GeSb2Se4 [R-3m] (-1.5% biaxial strain in the (0001) plane) was studied in DFT (r2SCAN), where its theoretical band-gap energy equals 0.00 eV.